Simulation summary

| compound | symmetry | case | functional | remark | result |
|---|---|---|---|---|---|
| wurtzite GaN | P63mc | Mg on Ga's site next to a vacancy of Ga, net spin 3 μB at charge -1 and 2 μB at charge -2 | DFT-HSE06 | the spin is unsure; the pair isn't bound at some charges; such barriers missed their lab check, and real ones can be far lower | Marcus capture barrier (electron capture at charge -1) 0.54 eV |
| monolayer MoSe2 | - | etch step F2(g) → 2 F (together on 1 Se) (F2 breaking its F-F bond), 1.51 nm² cell | r2SCAN+rVV10 | - | zero-point correction to the reaction energy (from the separated reactants to the product) 0.03 eV |
| amorphous indium gallium zinc oxide with an atomic ratio of In:Ga:Zn = 2:1:3 | - | In atom (bonded to 6 O; to 5 O without the defect; 3.79 Å from the defect) at interstitial H (charge -1; as a hydroxyl; nearest metals Zn at 2.4 Å, Ga at 2.5 Å, Ga at 2.5 Å, Ga at 2.6 Å and Zn at 3.3 Å) | LAK on r2SCAN geometries | such values missed their lab check, which had only other elements; a learned potential made the glass; metals trap two of the electrons, and in HSE06 such forms are almost never as stable as charge +1; includes a lasting rearrangement of the glass | quadrupole coupling C_Q of ¹¹⁵In 203 MHz |
| SiF2* dissociation to SiF* and F* on Mo/Si-terminated t-MoSi2(110) | - | - | optB88-vdW//rev-vdW-DF2 | the same calculation in rev-vdW-DF2 missed its lab check | activation barrier from the adsorbed reactant 0.91 eV; energy of the transition state relative to the gas-phase reactant -1.17 eV |